Calculated properties

An O atom (bonded to 3 Ga; 3.76 Å from the defect) at interstitial H (charge +1; as a hydroxyl; nearest metals Ga at 2.3 Å, Ga at 2.4 Å, Ga at 2.6 Å, Zn at 2.6 Å and Ga at 3.1 Å) in amorphous Ga-Zn-O with Ga:Zn = 5:1 was studied in DFT (r2SCAN) (remark: such values missed their lab check; a learned potential made the glass), where its quadrupole coupling C_Q of ¹⁷O equals 5.63 MHz and its field-gradient asymmetry η equals 0.11.
the dissociation of adsorbed RhCl(PF3)2 into adsorbed Rh(PF3)2 and Cl on Al-precovered Rh(211) (5.6 Al atoms per nm²) (in-plane cell area 1.78 nm²) was studied in optB88-vdW//rev-vdW-DF2 (remark: the same calculation in rev-vdW-DF2 missed its lab check on clean surfaces' barriers; an adsorbed state may be short-lived; it may split as it lands), where its activation barrier from the adsorbed reactant equals 0.02 eV.